{"formula": "Sn5 supported on H-capped Si(111), with a single H atom per top-layer Si atom", "case": "most stable flat-lying geometry", "xc": "r2SCAN+rVV10", "shortest Sn-Sn distance within the cluster [Å]": 2.82, "shortest distance to a surface H atom [Å]": 2.58, "net Bader charge on the cluster [e]": 0.10, "net Hirshfeld spin moment on the cluster [μB]": 1.9, "adhesion energy against the free cluster frozen in this shape (positive if bound) [eV]": 0.51}
{"formula": "a 6-atom Sn cluster on W(110)", "case": "lowest flat-lying form", "xc": "r2SCAN+rVV10", "shortest Sn-Sn distance within the cluster [Å]": 3.03, "shortest distance to a surface W atom [Å]": 2.77, "net Bader charge on the cluster [e]": -0.08, "net Hirshfeld spin moment on the cluster [μB]": 0.0, "adhesion energy against the free cluster frozen in this shape (positive if bound) [eV]": 18.45}
{"formula": "supported Sn_5 cluster on bare β-phase Mo2N(001)", "case": "most stable structure that is 3D or stands on the surface", "xc": "DFT (PBEsol)", "shortest Sn-Sn distance within the cluster [Å]": 2.83, "shortest distance to a surface N atom [Å]": 2.49, "net Bader charge on the cluster [e]": -0.13, "net Hirshfeld spin moment on the cluster [μB]": 0.0, "adhesion energy against the free cluster frozen in this shape (positive if bound) [eV]": 10.79}
{"formula": "Sn4 cluster on Cu(111)", "case": "most stable structure that is 3D or stands on the surface", "xc": "r2SCAN+rVV10", "shortest Sn-Sn distance within the cluster [Å]": 2.92, "shortest distance to a surface Cu atom [Å]": 2.50, "net Bader charge on the cluster [e]": 0.52, "net Hirshfeld spin moment on the cluster [μB]": 0.0, "adhesion energy against the free cluster frozen in this shape (positive if bound) [eV]": 6.80}
{"formula": "a 6-atom Sn cluster on hydroxylated α-Al2O3(0001), with 15.3 bridging OH per nm²", "case": "lowest flat-lying form", "xc": "r2SCAN+rVV10", "remark": "the flat form isn't level", "shortest Sn-Sn distance within the cluster [Å]": 2.85, "shortest distance to a surface O atom [Å]": 2.46, "net Bader charge on the cluster [e]": 0.16, "net Hirshfeld spin moment on the cluster [μB]": 0.0, "adhesion energy against the free cluster frozen in this shape (positive if bound) [eV]": 2.23}
{"formula": "Sn2 cluster on Co(0001)", "case": "most stable structure that is 3D or stands on the surface", "xc": "RPBE", "shortest Sn-Sn distance within the cluster [Å]": 2.77, "shortest distance to a surface Co atom [Å]": 2.58, "net Bader charge on the cluster [e]": 0.19, "net Hirshfeld spin moment on the cluster [μB]": 1.1, "adhesion energy against the free cluster frozen in this shape (positive if bound) [eV]": 2.50}
{"formula": "cluster of 4 Sn atoms on a MoS2 monolayer", "case": "most stable flat-lying geometry", "xc": "r2SCAN+rVV10", "shortest Sn-Sn distance within the cluster [Å]": 2.82, "shortest distance to a surface S atom [Å]": 2.77, "net Bader charge on the cluster [e]": 0.37, "net Hirshfeld spin moment on the cluster [μB]": 0.0, "adhesion energy against the free cluster frozen in this shape (positive if bound) [eV]": 1.00}
{"formula": "Sn3 cluster on Mo(110)", "case": "most stable flat-lying geometry", "xc": "r2SCAN+rVV10", "shortest Sn-Sn distance within the cluster [Å]": 3.00, "shortest distance to a surface Mo atom [Å]": 2.74, "net Bader charge on the cluster [e]": -0.31, "net Hirshfeld spin moment on the cluster [μB]": 0.0, "adhesion energy against the free cluster frozen in this shape (positive if bound) [eV]": 9.78}
{"formula": "a 3-atom Sn cluster on TiN(111), with a full layer of NH in the places of the next N", "case": "lowest flat-lying form", "xc": "r2SCAN+rVV10", "remark": "an idealized termination", "shortest Sn-Sn distance within the cluster [Å]": 2.79, "shortest distance to a surface H atom [Å]": 2.84, "net Bader charge on the cluster [e]": -0.35, "net Hirshfeld spin moment on the cluster [μB]": 1.0, "adhesion energy against the free cluster frozen in this shape (positive if bound) [eV]": 1.13}
{"formula": "a 2-atom Sn cluster on bare MgO(100)", "case": "lowest flat-lying form", "xc": "r2SCAN+rVV10", "shortest Sn-Sn distance within the cluster [Å]": 2.78, "shortest distance to a surface O atom [Å]": 2.28, "net Bader charge on the cluster [e]": -0.20, "net Hirshfeld spin moment on the cluster [μB]": 0.0, "adhesion energy against the free cluster frozen in this shape (positive if bound) [eV]": 2.14}
{"formula": "a 2-atom Sn cluster on bare tetragonal W2N(001), of the β-Mo2N type", "case": "lowest flat-lying form", "xc": "DFT (PBEsol)", "remark": "the surface is metastable, as it has a lower form", "shortest Sn-Sn distance within the cluster [Å]": 3.11, "shortest distance to a surface N atom [Å]": 2.32, "net Bader charge on the cluster [e]": 0.09, "net Hirshfeld spin moment on the cluster [μB]": 0.0, "adhesion energy against the free cluster frozen in this shape (positive if bound) [eV]": 6.39}
{"formula": "Sn5 cluster on Ta(110)", "case": "most stable structure that is 3D or stands on the surface", "xc": "r2SCAN+rVV10", "shortest Sn-Sn distance within the cluster [Å]": 2.95, "shortest distance to a surface Ta atom [Å]": 2.76, "net Bader charge on the cluster [e]": -1.13, "net Hirshfeld spin moment on the cluster [μB]": 0.0, "adhesion energy against the free cluster frozen in this shape (positive if bound) [eV]": 11.06}
{"formula": "a 5-atom Sn cluster on Ru(0001), with a quarter layer of O in hcp hollows (2×2)", "case": "lowest heaped or upright form", "xc": "r2SCAN+rVV10", "remark": "the slab's magnetism may be an artefact", "shortest Sn-Sn distance within the cluster [Å]": 2.87, "shortest distance to a surface O atom [Å]": 2.33, "net Bader charge on the cluster [e]": 1.60, "net Hirshfeld spin moment on the cluster [μB]": 0.0, "adhesion energy against the free cluster frozen in this shape (positive if bound) [eV]": 9.53}